According to DD-PBE0 on HSE06 geometries, a nitrogen dopant on an oxygen site in zircon-type ZrSiO₄ (charge +2, spin 1/2, about C1 symmetry, nucleus: Zr with 8 O at 2.04 to 2.53 Å, 3.43 Å from the atom with the most spin) (remark: a lower, rearranged state exists) has a ⁹¹Zr quadrupole coupling constant C_Q of -44.8 MHz and a site spin magnetisation (Voronoi-cell integration) of 0.005 electrons.

At the PBEsol on HSE06 geometries level, a strontium dopant on a zirconium site in m-zirconia (charge -1, spin 1/2, about C1 symmetry, nucleus: Zr with 7 O at 2.03 to 2.44 Å, 2.04 Å from the atom with the most spin) (remark: this charge is never the stable one) shows a ⁹¹Zr quadrupole coupling constant C_Q of 28.4 MHz and a site spin magnetisation (Voronoi-cell integration) of -0.012 electrons.